DFT results

| Compound | Space group | Case | Functional | Result |
|---|---|---|---|---|
| NiZnNI | No. 160 | - | SevenNet-0 (machine-learned potential) | softest optical mode frequency at q = 0 (negative if unstable) 53.46 cm-1 |
| CdZn₄S₅ | No. 160 | - | Stillinger-Weber (force field) | softest optical mode frequency at q = 0 (negative if unstable) 46.77 cm-1 |
| NbW₂ | No. 69 | - | MACE-MPA-0 (machine-learned potential) | softest optical mode frequency at q = 0 (negative if unstable) 116.6 cm-1 |
| potassium tetrachloropalladate (K₂PdCl₄) | No. 123 | (001) plane strained biaxially by +1.5%, remaining dimensions unchanged | DFT (r2SCAN) | softest optical mode frequency at q = 0 (negative if unstable) 83.01 cm-1 |
| Sc3BAlN5 | Cm | - | DFT (r2SCAN) | softest optical mode frequency at q = 0 (negative if unstable) -193.2 cm-1; one-third of the trace of the high-frequency dielectric tensor 7.346; isotropically averaged refractive index n(λ → ∞) 2.710 |
| SnPF | P-6m2 | - | WC | softest optical mode frequency at q = 0 (negative if unstable) -90.75 cm-1 |
| AlGa₂BN₄ | No. 6 | - | DFT-PBE | softest optical mode frequency at q = 0 (negative if unstable) -125.7 cm-1 |
| B4Sb3P | P-43m | - | MACE-MPA-0 (machine-learned potential) | softest optical mode frequency at q = 0 (negative if unstable) 104.6 cm-1 |